Simulation summary

MACE-MPA-0 (machine-learned potential) predicts that Mg2BC2 in I4/mmm has a maximum phonon frequency at Γ (simulation cell) of 1366 cm^-1.

DFT-HSE06 predicts that CsLiMnTe2 in I-4m2 (remark: not the ground state) has a calculated band gap of 2.26 eV.

RPA@r²SCAN predicts that BeCa2O3 in Imm2 has a formation energy from the elements of -2.83 eV atom⁻¹.

DFT-HSE06 gives YRhIn2 in Cmcm (+0.8% biaxial strain in the (100) plane) (remark: without LO-TO splitting) a highest optical phonon frequency at Γ of 177 cm^-1.

MACE-MPA-0 (machine-learned potential) gives V₂MoO₈ in Cmm2 (under uniaxial strain of -0.75% in the [010] direction) an E(ε) − E(0) of 0.431 meV/atom and an axial stress under uniaxial loading (tensile positive) of -1.281 GPa.

DFT-HSE06 predicts that In₃BSbAs₃ in Amm2 has a volume per atom of 25.6 Å³ per atom.

optB88-vdW gives SrPt₃P in I4mm a volume per atom of 18.9 Å³ per atom.

MS-PBEl predicts that Pt₃Pd₃Ge₂Si in P6̄ (remark: doubtful: it includes the strain energy of another functional's geometry) has a formation energy from the elements of -0.61 eV atom⁻¹.